Formula, Space group, Functional, Result, experiment
brucite-type H2MnO2, -, r2SCAN+U+rVV10, largest sphere-integrated spin magnetic moment 4.29 μ_B, "ordered moment = 4.9 μB (trigonal, for Mn, 4.2 K)"
Ag2Mn2NiS6, C2/m, r²SCAN, largest sphere-integrated spin magnetic moment 2.99 μ_B, -
AgF5Pd2, C2/m, r²SCAN, largest sphere-integrated spin magnetic moment 1.36 μ_B; energy by which the best altermagnetic configuration is favored over the best non-altermagnetic one -8.1 meV per magnetic atom, -
AlTi, Pmma, r²SCAN, largest sphere-integrated spin magnetic moment 0.73 μ_B, -
LiCmW2O8, P-1, r²SCAN, largest sphere-integrated spin magnetic moment 6.46 μ_B, -
FeTa4W3, Pmmm, r²SCAN, largest sphere-integrated spin magnetic moment 1.59 μ_B, -
Fe2Ir3, R-3m, r²SCAN, largest sphere-integrated spin magnetic moment 3.08 μ_B, -
CrIr2Mn, Pmm2, r²SCAN, largest sphere-integrated spin magnetic moment 3.43 μ_B, -
AgPuTe3Tl, Cmcm, r2SCAN+rVV10, largest sphere-integrated spin magnetic moment 4.64 μ_B; energy by which the best altermagnetic configuration is favored over the best non-altermagnetic one -13 meV per magnetic atom, -
Cu2ZnO4, R3m, r²SCAN, largest sphere-integrated spin magnetic moment 0.93 μ_B, -
BiFeOTe2, P1, r²SCAN, largest sphere-integrated spin magnetic moment 3.14 μ_B, -
Cu3F7Na, C2/c, r2SCAN+U, largest sphere-integrated spin magnetic moment 0.80 μ_B; splitting between spin-up and spin-down bands averaged over the top 1 eV of filled states 0.036 eV; avg. spin splitting (CBM to CBM + 1 eV) 0.013 eV; energy by which the best altermagnetic configuration is favored over the best non-altermagnetic one 2.4 meV per magnetic atom, -
NiScF6, R-3, r2SCAN+U, largest sphere-integrated spin magnetic moment 2.26 μ_B, -
Co2Na5O5, C2/c, r2SCAN+U, largest sphere-integrated spin magnetic moment 2.72 μ_B; splitting between spin-up and spin-down bands averaged over the top 1 eV of filled states 0.014 eV; avg. spin splitting (CBM to CBM + 1 eV) 0.019 eV; energy by which the best altermagnetic configuration is favored over the best non-altermagnetic one 0.5 meV per magnetic atom, -
natrochalcite-type Co2H3Mo2NaO10, -, r2SCAN+U, largest sphere-integrated spin magnetic moment 2.62 μ_B; energy by which the best altermagnetic configuration is favored over the best non-altermagnetic one -0.9 meV per magnetic atom, -
PdAsO4·H2O, C2/c, r²SCAN, largest sphere-integrated spin magnetic moment 0.56 μ_B; energy by which the best altermagnetic configuration is favored over the best non-altermagnetic one -1.5 meV per magnetic atom, -